Simulation summary

According to MS-PBEl, Cs2LiYI6 [Fm-3m] (uniaxial strain ∥ [110]: +2%) has a volume of 47 Å³ per atom.